crystal & space group & case & theory & remark & theoretical minimum vertical band gap [eV] \\
\hline
trigonal Zn4Hg2Se3Te3 & No. 156 & applied [11-20]–[0001] shear of +6.75% & HSE06 & - & 0.317 \\
hexagonal CrWTe4 & No. 187 & (0001) biaxial strain, ε = -2.4% & rev-vdW-DF2 & doubtful: the cells may be in different spin or electronic states, so their differences needn't come from the stated change & 0.334 \\
strontiofluorite (strontium fluoride) & - & - & GW (G0W0@PBE) & - & 10.08 \\
rhombohedral ordered FeGe0.25Si0.75 & No. 146 & - & MS2 & - & 0.642 \\